Formula	Method	Remark	Exchange-mechanism migration barrier of the adatom at the surface [eV]
single Ru adatom on the Ta(110) surface alloy with 25 at.% Pb in the outermost layer	GGA-PBEsol	not checked against measurements; the added element's arrangement is assumed	0.859